[r2SCAN+rVV10] R-3m RbErO2(10-14) on Fd-3m Si(111): shortest nearest-neighbor distance across the interface = 1.73 Å
[r2SCAN+rVV10] hexagonal TaS₂(0001) on cubic CeO₂(111): shortest nearest-neighbor distance across the interface = 3.03 Å, interface dipole potential step ΔV = 0.130 eV
[r2SCAN+rVV10] monoclinic Nb₂Se(100) on orthorhombic LaInO₃(001), lattice match 2: shortest nearest-neighbor distance across the interface = 1.97 Å, interface dipole potential step ΔV = 0.815 eV
[r2SCAN+rVV10] fcc Ag(100) on PbFCl-type LaSF(001): shortest nearest-neighbor distance across the interface = 2.76 Å, interface dipole potential step ΔV = -0.293 eV
[r2SCAN+rVV10] marcasite-type NiSb₂(101) on tetragonal Ba₂ZnN₂(001): shortest nearest-neighbor distance across the interface = 3.53 Å, interface dipole potential step ΔV = 2.92 eV
[r2SCAN+rVV10] Pnnm PtGe2(010) on Cmc21 Si2N2O(100): shortest nearest-neighbor distance across the interface = 1.84 Å
[r2SCAN+rVV10] cubic RuAl(110) on orthorhombic In₄Te₃(010), lattice match 2: shortest nearest-neighbor distance across the interface = 2.60 Å, interface dipole potential step ΔV = 0.628 eV
[r2SCAN+rVV10] hexagonal NbN(10-10) on spinel ZnCr₂O₄(110), lattice match 3: shortest nearest-neighbor distance across the interface = 1.87 Å, interface dipole potential step ΔV = 0.827 eV
[r2SCAN+rVV10] tetragonal CuMnAs(001) on chalcopyrite CuInTe₂(001): shortest nearest-neighbor distance across the interface = 2.54 Å, interface dipole potential step ΔV = -1.16 eV
[r2SCAN+rVV10] tetragonal TaO₂(100) on cubic ZnAl₂O₄(111): shortest nearest-neighbor distance across the interface = 1.80 Å, interface dipole potential step ΔV = -0.129 eV
[r2SCAN+rVV10] P42/mnm RuO2(100) on I-42d ZnSnSb2(110): shortest nearest-neighbor distance across the interface = 1.90 Å, interface dipole potential step ΔV = 1.16 eV
[r2SCAN+rVV10] CsCl-type TmTl(111) on stannite Cu₂CdGeTe₄(001): shortest nearest-neighbor distance across the interface = 2.61 Å, interface dipole potential step ΔV = -1.77 eV
[r2SCAN+rVV10] CrB-type TaB(111) on cubic Gd₂O₃(110): shortest nearest-neighbor distance across the interface = 2.06 Å, interface dipole potential step ΔV = 2.49 eV
[r2SCAN+rVV10] hexagonal Ru(10-10) on rhombohedral NaYS₂(10-14), lattice match 2: shortest nearest-neighbor distance across the interface = 2.45 Å, interface dipole potential step ΔV = 1.65 eV
[r2SCAN+rVV10] orthorhombic Cu₃Sn(001) on β-TeO₃(11-20): shortest nearest-neighbor distance across the interface = 1.94 Å, interface dipole potential step ΔV = -2.12 eV
[r2SCAN+rVV10] bcc Mo(100) on ferroelectric orthorhombic ZrO₂(100): shortest nearest-neighbor distance across the interface = 2.02 Å, interface dipole potential step ΔV = -0.627 eV